amorphous-phase InGaZnO$_4$, Zn atom (neighbours O at 1.90, 1.90, 1.97 and 2.12 Å; nearest metal Zn at 2.78 Å; 4.67 Å from the defect) at an O vacancy (charge +1; the missing O was bonded to 2 Ga and 1 Zn; nearest metals Ga at 2.3 Å, Zn at 2.7 Å, Ga at 3.2 Å, Ga at 3.3 Å and Zn at 3.5 Å)
functional: HSE06 on r2SCAN geometries
remark: a learned potential made the glass; this form is never the stable one in HSE06
spin-up minus spin-down s-electron count in the atomic PAW sphere: -0.003 electrons
p spin population ρ$_p$ inside the atom's PAW sphere: -0.002 electrons
d spin density integrated over the atom's PAW sphere: 0.007 electrons